First-principles data

Task: estimate the DFT-HSE06 result for a F atom occupying a C lattice site complexed with a vanadium atom occupying a Si lattice site in 4H-carborundum [No. 186] (4H polytype, charge +3, spin 1/2, on the quasi-cubic site of C and the quasi-cubic site of Si, about C1 symmetry, nucleus: Si with 4 C at 1.86 to 1.90 Å, 3.23 Å from the atom with the most spin) (remark: the isotropic part lacks core polarization).
Answer: principal ²⁹Si hyperfine value (smallest in size) -9.22 MHz, principal ²⁹Si hyperfine value (middle in size) -9.71 MHz and principal ²⁹Si hyperfine value (largest in size) -11.6 MHz